DFT results

Crystal & Space group & Case & Theory & Remark & Result \\
\hline
bixbyite indium(III) oxide & - & Ti–Ge defect pair (TiIn–GeIn) & r²SCAN & - & binding energy Eb for (Ge_In–Ti_In)^•• formed from Ge_In^• + Ti_In^• (energy cost of separating the pair) -0.36 eV \\
(110)-oriented monoclinic Re3Gd2B6 surface & C2/c, No. 15 & terminated by GdB over ReB & r²SCAN & - & E_vac − EF 3.83 eV \\
(100)-oriented monoclinic TeSe5 surface & C2, No. 5 & terminated by 2 Se over TeSe, from the bulk band edges & r2SCAN+rVV10 & - & electron affinity χ 4.30 eV \\
wurtzite beryllia & P63mc, No. 186 & F–B defect pair (FO–BBe) & r²SCAN & B_Be–F_O can rearrange into a lower defect & binding energy Eb for (B_Be–F_O)^•• formed from B_Be^• + F_O^• (energy cost of separating the pair) -0.96 eV; binding energy Eb for (B_Be–F_O)^• formed from B_Be^× + F_O^• (energy cost of separating the pair) 1.22 eV; binding energy Eb for (B_Be–F_O)^× formed from B_Be′ + F_O^• (energy cost of separating the pair) 1.79 eV; binding energy Eb for (B_Be–F_O)′ formed from B_Be′ + F_O^× (energy cost of separating the pair) 2.45 eV; binding energy Eb for (B_Be–F_O)′′ formed from B_Be′ + F_O′ (energy cost of separating the pair) 2.16 eV \\
BaTeS3 & Pnma & (011) surface, ending in half a plane of Te over S, from the bulk band edges & HSE & - & electron affinity χ 3.20 eV \\
tetragonal InMg2CuS4 & I-42m, No. 121 & Ni on the Mg site (NiMg) & HSE & further charges may be stable & ε(0/-) − Ev 1.99 eV; Ec − ε(0/-) 0.41 eV \\
beta-silicon nitride & - & O–Mg defect pair (O_i–Mg_Si) & HSE & the host may rearrange around Mg_Si–O_i(-4); Mg_Si–O_i(-4) may not be converged; Mg_Si–O_i can rearrange into a lower defect; the host may rearrange around O_i(-2) & binding energy Eb for n-type limit, EF = Ec (energy cost of separating the pair) -1.33 eV \\
cubic AlGa3N4 & P-43m, No. 215 & Si on the Ga site (SiGa), defect formation energy minimized over growth conditions & r2SCAN with HSE06 band edges & - & E_f(q = +1, EF = E_VBM) -2.38 eV; E_f(q = 0, EF = E_VBM) 1.21 eV \\
tetragonal MoIn2O6 & P42/mnm, No. 136 & Nb on the Mo site (NbMo) & r2SCAN with HSE06 band edges & - & number of singly occupied orbitals in the +1 charge state 0.00; number of singly occupied orbitals in the 0 charge state 1; number of singly occupied orbitals in the -1 charge state 0.00 \\
orthorhombic Sc2SrS4 & Pnma, No. 62 & Mn on the Sc site (MnSc), multiplicity 4, Wyckoff letter c, fractional position 0.08, 0.25, 0.9 & r2SCAN with HSE06 band edges & - & ε(+/0) − Ev 0.75 eV; Ec − ε(+/0) 1.58 eV; ε(0/-) − Ev 1.06 eV; Ec − ε(0/-) 1.27 eV \\
rhombohedral CaZrS3O12 & R3c, No. 161 & interstitial Ca (Ca_i), defect formation energy minimized over growth conditions & r2SCAN with HSE06 band edges & further charges may be stable & defect formation energy E^f for a mid-gap Fermi level 2.40 eV \\
monoclinic C2H6BaN8O4 & C2/c, No. 15 & neutral vacant O site (VO), at (0.01, 0.25, 0.57), Wyckoff 8f, μ_O at the O-rich limit & r2SCAN+rVV10 & - & defect formation energy 3.58 eV \\
Bi2Pd(SeO3)4 & P21/c & (100) surface, ending in O over BiO, from the bulk band edges & HSE & - & ionization potential 7.61 eV \\
PbBi2Po4 & R-3m & - & r2SCAN+rVV10 & - & 1L electron affinity 4.32 eV; layer thickness between outermost atomic planes 11.67 Å; layer strain upon isolation from the bulk -0.9 %; bulk interlayer spacing 14.27 Å; shortest interlayer contact distance d_min 3.76 Å \\
(0001)-oriented AlB2-type magnesium diboride surface & - & terminated by half a plane of Mg over 2 B & r²SCAN & - & perpendicular relaxation of the outermost magnesium atoms away from the slab's central plane -0.22 Å \\
rhombohedral MoGd6O12 & R-3, No. 148 & - & r²SCAN & - & E_hull 0.0 meV atom⁻¹; cohesive energy 6.81 eV atom⁻¹; calculated density 7.65 g/cc \\
(001)-oriented orthorhombic NbPSe surface & Immm, No. 71 & terminated by Se over Nb & r²SCAN & - & perpendicular relaxation of the outermost selenium atoms away from the slab's central plane -0.12 Å \\
orthorhombic CdCu2SiTe2S2 & Fmm2, No. 42 & F on the S site (FS) & r2SCAN with HSE06 band edges & - & ε(+/0) − Ev 1.15 eV; Ec − ε(+/0) 0.02 eV \\
(100)-oriented tetragonal tribarium silicate surface & I4/mcm, No. 140 & terminated by Ba over 2 O & r²SCAN & - & perpendicular relaxation of the outermost barium atoms away from the slab's central plane -0.17 Å \\
orthorhombic AlAg2Ba6 & Fmmm, No. 69 & - & r2SCAN+rVV10 & - & E_exf 43.3 meV/Å^2; E_exf 246 meV atom⁻¹; monolayer DOS at EF 0.81 per eV per atom; single-layer work function Φ 2.75 eV; M_tot (monolayer) 2.22 μB per formula unit \\
(10-11)-oriented rhombohedral Cu4SrAs2 surface & R-3m, No. 166 & terminated by Cu over As & r²SCAN & - & surface formation energy 0.80 J/m² \\
(001)-oriented tetragonal AlGa2Sb3 surface & I-4m2, No. 119 & terminated by half a plane of Ga over Sb and Al, from the bulk band edges & HSE & - & ionization potential 4.72 eV \\
brownmillerite barium indate & - & Sn on the In site (SnIn), Wyckoff position 4a at (0, 0, 0.5), chemical potentials most favourable to the defect & r2SCAN with HSE06 band edges & further charges may be stable & E_f(q = +1, EF = E_VBM) -1.38 eV; E_f(q = 0, EF = E_VBM) 0.79 eV \\
(001)-oriented TiSi2-type Al2Ru surface & - & terminated by Al2Ru over Al2Ru, from the bulk band edges & r²SCAN & - & ionization potential 4.11 eV \\
(10-11)-oriented hexagonal InMg3 surface & P63/mmc, No. 194 & terminated by MgIn over 2 Mg & r²SCAN & - & directionally averaged tensile surface stress 1.1 N/m \\
(101)-oriented orthorhombic Ga6Fe6Sc surface & Immm, No. 71 & terminated by Ga over Ga and 4 Fe & r²SCAN & - & E_vac − EF 4.44 eV \\
(110)-oriented monoclinic potassium neodymium tungstate surface & C2/m, No. 12 & terminated by O over O and KNdO2, from the bulk band edges & r²SCAN & 4f levels left out & ionization potential 6.48 eV \\
Mn3Ni & P63/mmc & (0001) surface, ending in Mn3Ni over Mn3Ni & r²SCAN & - & directionally averaged tensile surface stress 0.9 N/m \\
Li3AlN2 & Ia-3 & N on Al's site, in the growth that favours it most & r2SCAN with HSE06 band edges & - & defect formation energy E^f for a mid-gap Fermi level 5.28 eV \\
(011)-oriented orthorhombic ZrSc4N5 surface & Immm, No. 71 & terminated by half a plane of Sc over N, Sc, N, Sc, N and Sc & r²SCAN & - & E_vac − EF 1.67 eV \\
Hg2CdZnS4 & I-42m & self-trapped hole & r²SCAN & no self-trapped carrier was found & energy gain of the trapped state over the delocalized state 0.00 eV \\
(010)-oriented triclinic Mo3InMgLiO12 surface & P-1, No. 2 & terminated by O over 2 O and Mo & r²SCAN & - & position of filled surface states above the valence band edge 0.90 eV; directionally averaged tensile surface stress 1.1 N/m \\